Simulation summary

[transition-state theory on optB88-vdW//r2SCAN+rVV10 (no better than guessing on published processes)] bare TiN(100) versus amorphous SiO₂ with 4.1 OH per nm², initial uptake of (1-ethyl-1,4-cyclohexadiene)(ethylbenzene)ruthenium after the inhibitor acetylacetone (enol) (100 Pa; a layer with a one-molecule gap in each cell wherever it stays), partial pressure of the precursor: 10 Pa (remark: r2SCAN+rVV10 missed its lab check on sticking probabilities; first steps on ideal surfaces, not a film's selectivity; one patch of a glass that a learned potential made; the limits are for a further step that takes 1 s or no time; the reference surface relaxed to a lower form; the slab has a lower form; this approach missed its lab check on selectivity; uptake on SiO2 is rough; uptake on TiN(100) is rough): lower limit of log10 of the uptake rate on TiN(100) over that on SiO2 (250 °C) = -19.0, lower limit of log10 of the uptake rate on TiN(100) over that on SiO2 (350 °C) = -16.7, upper limit of log10 of the uptake rate on TiN(100) over that on SiO2 (250 °C) = -14.4, upper limit of log10 of the uptake rate on TiN(100) over that on SiO2 (350 °C) = -10.9